Computed values

Crystal & Case & Theory & Remark & Result \\
\hline
a-In-Zn-O (cation ratio In:Zn = 1:5) & Zn atom (bonded to 4 O; 3.97 Å from the defect) at interstitial H (charge -1; as H on metal; nearest metals Zn at 1.6 Å, Zn at 1.7 Å, Zn at 2.4 Å, Zn at 2.5 Å and In at 3.1 Å) & LAK on r2SCAN geometries & such values missed their lab check; a learned potential made the glass; usually not the lowest form at this charge; the sign means little, as η is near 1 & C_Q (e²qQ/h) of ⁶⁷Zn -25.6 MHz \\
a-In–Ga–Zn–O with cation ratio In:Ga:Zn = 2:1:3 & Zn atom (bonded to 4 O; to 5 O without the defect; 3.41 Å from the defect) at interstitial H (charge -1; as H on metal; nearest metals Zn at 1.5 Å, Zn at 1.8 Å, Zn at 1.9 Å, Zn at 2.9 Å and Zn at 3.4 Å) & DFT-r2SCAN & such values missed their lab check; a learned potential made the glass; usually not the lowest form at this charge; includes a lasting rearrangement of the glass; the sign means little, as η is near 1 & C_Q (e²qQ/h) of ⁶⁷Zn 30.2 MHz; electric-field-gradient (EFG) asymmetry η 1 \\